- Pd$_3$CuAu$_2$ (space group Cmmm, #65): DFT (r2SCAN) density of states at the Fermi energy 0.49 per eV per atom
- Ti2VNi12Al (space group P-6m2): DFT (r2SCAN) density of states at the Fermi energy 0.18 per eV per atom
- La2Pd3CuP4 (space group P-4m2): DFT (r2SCAN) density of states at the Fermi energy 0.27 per eV per atom
- Sr$_2$PtRhN$_2$ (space group Pmmm, #47): DFT (r2SCAN) density of states at the Fermi energy 0.30 per eV per atom
- BaAgSi$_2$ (space group Cmcm, #63): DFT (r2SCAN) density of states at the Fermi energy 0.34 per eV per atom
- La$_3$Cu$_4$As$_4$O$_2$ (space group I4/mmm, #139): DFT (r2SCAN) density of states at the Fermi energy 0.23 per eV per atom
- FeRh$_3$Zn$_2$ (space group P4/mmm, #123): DFT (r2SCAN) density of states at the Fermi energy 0.28 per eV per atom
- ScZrPt2 (space group Amm2): DFT (r2SCAN) density of states at the Fermi energy 0.59 per eV per atom
- TiMo2Si6 (space group C222): DFT (r2SCAN) density of states at the Fermi energy 0.33 per eV per atom
- SrLaIr$_4$ (space group F$\bar{4}$3m, #216): DFT (r2SCAN) density of states at the Fermi energy 1.05 per eV per atom
- CaCd$_4$ (space group Immm, #71): DFT (r2SCAN) density of states at the Fermi energy 0.36 per eV per atom
- CaPt$_2$Si$_2$ (space group I4/mmm, #139): DFT (r2SCAN) density of states at the Fermi energy 0.47 per eV per atom
- vanadium-gallium (space group P4/mmm, #123): DFT (r2SCAN) density of states at the Fermi energy 0.55 per eV per atom
- V$_6$Ru$_5$Rh (space group C2/m, #12): DFT (r2SCAN) density of states at the Fermi energy 0.55 per eV per atom
- La$_2$CrN$_3$ (space group C2/c, #15): DFT (r2SCAN) density of states at the Fermi energy 0.27 per eV per atom
- ditantalum silicide (space group I4/mcm, #140): DFT (r2SCAN) density of states at the Fermi energy 0.47 per eV per atom
- Au$_4$Ge (space group Cmmm, #65): DFT (r2SCAN) density of states at the Fermi energy 0.34 per eV per atom
- KCuPuBr6 (space group C2/c): r2SCAN+U+rVV10 density of states at the Fermi energy 0.57 per eV per atom
- Ag$_9$In$_2$Ga (space group P4/mmm, #123): DFT (r2SCAN) density of states at the Fermi energy 0.32 per eV per atom
- CoRh$_2$Te$_2$ (space group Ibam, #72): DFT (r2SCAN) density of states at the Fermi energy 0.60 per eV per atom
- Mn$_2$Pd$_3$Pt (space group Cmmm, #65): DFT (r2SCAN) density of states at the Fermi energy 0.35 per eV per atom
- YSc4Pd5 (space group P4/mmm): DFT (r2SCAN) density of states at the Fermi energy 0.52 per eV per atom
- Ti8WSb2 (space group Immm): DFT (r2SCAN) density of states at the Fermi energy 0.62 per eV per atom
- Zr$_8$ZnSn$_2$ (space group C2/m, #12): DFT (r2SCAN) density of states at the Fermi energy 1.12 per eV per atom